When the fifth intermediate in the aqueous cleavage of the Si-O bond of Si(OSi(OH)3)F2-OSi(OH)3 (a cluster model of SiO2) by F⁻ (3 further explicit waters, etchant at 1 mol/L, associative path; at this point: adduct) is calculated with ωB97M-V/SMD//B3LYP-D4, the Si-O Wiberg bond order (bond to the leaving group) is 0.27, the intrinsic atomic orbital charge on the central Si is 1.95 e and the intrinsic atomic orbital charge on the leaving O is -0.86 e.

We ran ωB97M-V/SMD//B3LYP-D4 on the second intermediate in the aqueous cleavage of the Si-O bond of Si(OH)3-OGa(OH)2(H2O) (a cluster model of a silicate of Ga) by HF with H3O⁺ (3 further explicit waters, etchant at 1 mol/L, its parts already together, associative path; at this point: adduct) and found that its Si-O Wiberg bond order (bond to the leaving group) is 0.78, its intrinsic atomic orbital charge on the central Si is 1.92 e, its intrinsic atomic orbital charge on the leaving O is -1.01 e and its Si-F Wiberg bond order (new bond) is 0.48.

When the second transition state in the aqueous cleavage of the Si-O bond of SiF3-OGe(OH)3 (a cluster model of SiGe's oxide) by HF (3 further explicit waters, etchant at 1 mol/L, associative path; at this point: Si-O forms and H transfer) is calculated with ωB97M-V/SMD//B3LYP-D4, the Si-O Wiberg bond order (bond to the leaving group) is 0.61, the intrinsic atomic orbital charge on the central Si is 2.03 e, the intrinsic atomic orbital charge on the leaving O is -0.94 e and the Si-O Wiberg bond order (forming bond) is 0.07.

When the fourth intermediate in the aqueous cleavage of the Si-O bond of SiF3-OSiF3 (a cluster model of SiO2) by HF2⁻ (3 further explicit waters, etchant at 1 mol/L, associative path; at this point: adduct) is calculated with ωB97M-V/SMD//B3LYP-D4, the Si-O Wiberg bond order (bond to the leaving group) is 0.49, the intrinsic atomic orbital charge on the central Si is 2.00 e and the intrinsic atomic orbital charge on the leaving O is -1.04 e.

When the second intermediate in the aqueous cleavage of the Si-O bond of Si(OH)F2-OH by acid hydrolysis with H3O⁺ (3 further explicit waters, etchant at 1 mol/L, associative path; at this point: adduct) is calculated with ωB97M-V/SMD//B3LYP-D4, the Si-O Wiberg bond order (bond to the leaving group) is 0.60, the intrinsic atomic orbital charge on the central Si is 2.02 e and the intrinsic atomic orbital charge on the leaving O is -0.75 e.

We ran ωB97M-V/SMD//B3LYP-D4 on the first transition state in the aqueous cleavage of the Si-O bond of Si(OH)2F-OSiH3 (a cluster model of SiO2) by F⁻ with NH4⁺ (3 further explicit waters, etchant at 1 mol/L, its parts already together, associative path; at this point: Si-F forms) and found that its Si-O Wiberg bond order (bond to the leaving group) is 0.72, its intrinsic atomic orbital charge on the central Si is 1.96 e, its intrinsic atomic orbital charge on the leaving O is -1.02 e and its Si-F Wiberg bond order (forming bond) is 0.17.

When the second intermediate in the aqueous cleavage of the Si-O bond of Si(OH)2-O in the ring Si(OH)2O(Si(OH)2O) (a cluster model of strained SiO2) by water (helped by H3PO4) (3 further explicit waters, etchant at 1 mol/L, associative path; at this point: adduct) is calculated with ωB97M-V/SMD//B3LYP-D4, the Si-O Wiberg bond order (bond to the leaving group) is 0.59, the intrinsic atomic orbital charge on the central Si is 1.88 e and the intrinsic atomic orbital charge on the leaving O is -1.02 e.

We ran ωB97M-V/SMD//B3LYP-D4 on the third transition state in the aqueous cleavage of the Si-O bond of Si(OH)F2-OSi(OH)3 (a cluster model of SiO2) by water (3 further explicit waters, in pure water, associative path; at this point: H transfer) and found that its Si-O Wiberg bond order (bond to the leaving group) is 0.45, its intrinsic atomic orbital charge on the central Si is 1.97 e and its intrinsic atomic orbital charge on the leaving O is -0.93 e.

When the second transition state in the aqueous cleavage of the Si-O bond of SiF3-OSi(NH2)3 (a cluster model of silicon oxynitride) by HF with H3O⁺ (3 further explicit waters, etchant at 1 mol/L, its parts already together, associative path; at this point: Si-O forms) is calculated with ωB97M-V/SMD//B3LYP-D4, the Si-O Wiberg bond order (bond to the leaving group) is 0.61, the intrinsic atomic orbital charge on the central Si is 2.05 e, the intrinsic atomic orbital charge on the leaving O is -0.99 e and the Si-O Wiberg bond order (forming bond) is 0.05.

When the third transition state in the aqueous cleavage of the Si-O bond of Si(OH)2-O in the ring Si(OH)2O(SiH2O)3 (a cluster model of SiO2) by water (helped by H3PO4) (3 further explicit waters, etchant at 1 mol/L, associative path; at this point: Si-O breaks) is calculated with ωB97M-V/SMD//B3LYP-D4, the Si-O Wiberg bond order (bond to the leaving group) is 0.24, the intrinsic atomic orbital charge on the central Si is 1.89 e and the intrinsic atomic orbital charge on the leaving O is -0.86 e.

We ran ωB97M-V/SMD//B3LYP-D4 on the second transition state in the aqueous cleavage of the Si-O bond of SiH3-OH by HF with H3O⁺ (3 further explicit waters, etchant at 1 mol/L, its parts already together, associative path; at this point: Si-O breaks and H transfer) and found that its Si-O Wiberg bond order (bond to the leaving group) is 0.19, its intrinsic atomic orbital charge on the central Si is 1.07 e and its intrinsic atomic orbital charge on the leaving O is -0.70 e.

When the sixth transition state in the aqueous cleavage of the Si-O bond of Si(NH2)3-OSiH3 (a cluster model of silicon oxynitride) by water (helped by H3PO4) (3 further explicit waters, etchant at 1 mol/L, associative path; at this point: Si-O breaks and H transfer) is calculated with ωB97M-V/SMD//B3LYP-D4, the Si-O Wiberg bond order (bond to the leaving group) is 0.15, the intrinsic atomic orbital charge on the central Si is 1.79 e and the intrinsic atomic orbital charge on the leaving O is -0.91 e.

When the second transition state in the aqueous cleavage of the Si-O bond of Si(CH3)2F-OSiH3 (a cluster model of a low-k organosilicate) by acid hydrolysis with H3O⁺ (3 further explicit waters, etchant at 1 mol/L, associative path; at this point: Si-O breaks) is calculated with ωB97M-V/SMD//B3LYP-D4 (remark: a structure keeps a stray imaginary mode), the Si-O Wiberg bond order (bond to the leaving group) is 0.19, the intrinsic atomic orbital charge on the central Si is 1.73 e and the intrinsic atomic orbital charge on the leaving O is -0.87 e.

We ran ωB97M-V/SMD//B3LYP-D4 on the first transition state in the aqueous cleavage of the Si-O bond of Si(OSiH3)2(CH3)-OSiH3 (a cluster model of a low-k organosilicate) by F⁻ (3 further explicit waters, etchant at 1 mol/L, associative path; at this point: Si-F forms) and found that its Si-O Wiberg bond order (bond to the leaving group) is 0.62, its intrinsic atomic orbital charge on the central Si is 1.79 e, its intrinsic atomic orbital charge on the leaving O is -1.03 e and its Si-F Wiberg bond order (forming bond) is 0.19.

When the second transition state in the aqueous cleavage of the Si-O bond of Si(OH)3-OSi(OH)3 (a cluster model of SiO2) by HF2⁻ (1 further explicit water, etchant at 1 mol/L, associative path; at this point: Si-O breaks and H transfer) is calculated with ωB97M-V/SMD//B3LYP-D4, the Si-O Wiberg bond order (bond to the leaving group) is 0.36, the intrinsic atomic orbital charge on the central Si is 1.93 e and the intrinsic atomic orbital charge on the leaving O is -0.92 e.

When the second intermediate in the aqueous cleavage of the Si-O bond of Si(OH)3-OCH3 (a cluster model of deposited SiO2) by HF2⁻ (3 further explicit waters, etchant at 1 mol/L, associative path; at this point: adduct) is calculated with ωB97M-V/SMD//B3LYP-D4, the Si-O Wiberg bond order (bond to the leaving group) is 0.30, the intrinsic atomic orbital charge on the central Si is 1.92 e, the intrinsic atomic orbital charge on the leaving O is -0.58 e and the Si-F Wiberg bond order (new bond) is 0.52.

We ran ωB97M-V/SMD//B3LYP-D4 on the intermediate in the aqueous cleavage of the Si-O bond of Si(OH)F2-OH by OH⁻ (3 further explicit waters, etchant at 1 mol/L, associative path; at this point: adduct) and found that its Si-O Wiberg bond order (bond to the leaving group) is 0.67, its intrinsic atomic orbital charge on the central Si is 1.95 e and its intrinsic atomic orbital charge on the leaving O is -0.89 e.

When the first transition state (TS1) of Si–O bond cleavage by H2O, assisted by NH<sub>3</sub>, in the Si(OSiH<sub>3</sub>)(OH)<sub>2</sub>-OSiH<sub>3</sub> cluster model of SiO<sub>2</sub> in water (3 further explicit waters, etchant at 1 mol/L, associative path; at this point: Si-O forms and H transfer) is calculated with ωB97M-V/SMD//B3LYP-D4, the Si-O Wiberg bond order (bond to the leaving group) is 0.65, the intrinsic atomic orbital charge on the central Si is 1.85 e, the intrinsic atomic orbital charge on the leaving O is -1.03 e and the Si-O Wiberg bond order (forming bond) is 0.40.

We ran ωB97M-V/SMD//B3LYP-D4 on the third transition state in the aqueous cleavage of the Si-O bond of Si(OSiH3)(OH)F-OSiH3 (a cluster model of SiO2) by HF with H3O⁺ (3 further explicit waters, etchant at 1 mol/L, its parts already together, associative path; at this point: Si-O breaks) and found that its Si-O Wiberg bond order (bond to the leaving group) is 0.22, its intrinsic atomic orbital charge on the central Si is 2.00 e and its intrinsic atomic orbital charge on the leaving O is -0.86 e.

When the third intermediate in the aqueous cleavage of the Si-O bond of Si(OSiH3)2F-OSiH3 (a cluster model of SiO2) by NH3 (3 further explicit waters, etchant at 1 mol/L, associative path; at this point: adduct) is calculated with ωB97M-V/SMD//B3LYP-D4, the Si-O Wiberg bond order (bond to the leaving group) is 0.59, the intrinsic atomic orbital charge on the central Si is 1.84 e, the intrinsic atomic orbital charge on the leaving O is -1.03 e and the Si-N Wiberg bond order (new bond) is 0.44.

We ran ωB97M-V/SMD//B3LYP-D4 on the intermediate in the aqueous cleavage of the Si-O bond of Si(OH)3-OB(OH)2 (a cluster model of borosilicate glass) by acid hydrolysis with H3O⁺ (3 further explicit waters, etchant at 1 mol/L, associative path; at this point: adduct) and found that its Si-O Wiberg bond order (bond to the leaving group) is 0.32, its intrinsic atomic orbital charge on the central Si is 1.91 e and its intrinsic atomic orbital charge on the leaving O is -0.70 e.

When the second transition state in the aqueous cleavage of the Si-O bond of Si(CH3)2(CH2OC(O)(C(CH3)(=CH2)))-OCH2CH3 by acid hydrolysis with H3O⁺ (3 further explicit waters, etchant at 1 mol/L, associative path; at this point: Si-O breaks and H transfer) is calculated with ωB97M-V/SMD//B3LYP-D4, the Si-O Wiberg bond order (bond to the leaving group) is 0.10, the intrinsic atomic orbital charge on the central Si is 1.53 e and the intrinsic atomic orbital charge on the leaving O is -0.63 e.

When the intermediate in the aqueous cleavage of the Si-O bond of Si(OH)2-O in the ring Si(OH)2O(SiH2O) (a cluster model of strained SiO2) by HF2⁻ (3 further explicit waters, etchant at 1 mol/L, associative path; at this point: adduct) is calculated with ωB97M-V/SMD//B3LYP-D4, the Si-O Wiberg bond order (bond to the leaving group) is 0.35, the intrinsic atomic orbital charge on the central Si is 1.92 e, the intrinsic atomic orbital charge on the leaving O is -0.99 e and the Si-F Wiberg bond order (new bond) is 0.55.

We ran ωB97M-V/SMD//B3LYP-D4 on the first transition state in the aqueous cleavage of the Si-O bond of Si(OH)3-OGe(OH)3 (a cluster model of SiGe's oxide) by HF with H3O⁺ (3 further explicit waters, etchant at 1 mol/L, its parts already together, associative path; at this point: Si-F forms and H transfer) and found that its Si-O Wiberg bond order (bond to the leaving group) is 0.70, its intrinsic atomic orbital charge on the central Si is 1.92 e, its intrinsic atomic orbital charge on the leaving O is -0.97 e and its Si-F Wiberg bond order (forming bond) is 0.27.